| Crystal | Symmetry | Theory | Bulk modulus [GPa] |
|---|---|---|---|
| Sn2ZrNbO6 | R3m | DFT-PBEsol | 135 |